{"formula": "Zr3Ni8Al", "sg": "Cm, #8", "case": "Zr-site Sc (next to 1 Al, 12 Ni and 3 Zr), on 1 of 9 sublattice sites", "xc": "HSE06", "remark": "doubtful: it includes the strain energy of another functional's geometry", "ΔE_sub [eV]": -0.22}